Calculated properties

Compound & Symmetry & experiment & Theory & Result \\
\hline
Zr$_{2}$HgN & #194 & - & r2SCAN meta-GGA & density 9.54 g/cm³; energy above competing phases -32 meV/atom; cohesive energy 5.30 eV/atom; states at Fermi level 0.34 per eV per atom \\
AlGeSe$_{3}$ & #148 & - & r²SCAN+D4 & density 4.80 g/cm³; energy above competing phases 6 meV/atom \\
La2ZrO5 & C2/c & - & r2SCAN meta-GGA & density 6.07 g/cm³; cohesive energy 7.19 eV/atom \\
alpha-Ga$_{2}$O$_{3}$ & #167 & density = 6.46 g/cm³ (α); Ga2O3 (C2/m): cohesive energy = 4.94 eV per atom (heats of formation) & r2SCAN meta-GGA & density 6.46 g/cm³; energy above competing phases 18 meV/atom; cohesive energy 4.91 eV/atom \\
Pt$_{5}$PbSi & #123 & - & r2SCAN meta-GGA & density 17.46 g/cm³; energy above competing phases 16 meV/atom; cohesive energy 5.54 eV/atom; states at Fermi level 0.16 per eV per atom \\
AgInTe$_{2}$ & #122 & density = 6.05 g/cm³ (chalcopyrite, 298 K), cohesive energy = 2.68 eV per atom (mass spectrometry) & r²SCAN+rVV10 & density 5.93 g/cm³; energy above competing phases -20 meV/atom; cohesive energy 3.03 eV/atom \\
Y$_{2}$AuS & #63 & - & r2SCAN meta-GGA & density 7.41 g/cm³; energy above competing phases 5 meV/atom; cohesive energy 5.26 eV/atom; states at Fermi level 0.47 per eV per atom \\
Ba$_{4}$AlSi$_{3}$ & #25 & - & r2SCAN meta-GGA & density 4.13 g/cm³; energy above competing phases 26 meV/atom; cohesive energy 3.68 eV/atom; states at Fermi level 0.31 per eV per atom \\